{"formula": "Ba2SiSe2S2", "sg": "P2_1/m", "case": "temperature: 300", "xc": "PET-OMAD, anharmonic (SCPH), static frequency at 300 K, on a structure that the potential relaxed and DFT didn't", "static frequency of the lowest Γ-point optical phonon at room temperature from SCPH with a machine-learned potential [1/cm]": 46}
{"formula": "Ag2SiSe3", "sg": "Cmc21", "case": "temperature: 300", "xc": "PET-OMAD, anharmonic (SCPH), static frequency at 300 K, on a structure that the potential relaxed and DFT didn't", "static frequency of the lowest Γ-point optical phonon at room temperature from SCPH with a machine-learned potential [1/cm]": 19}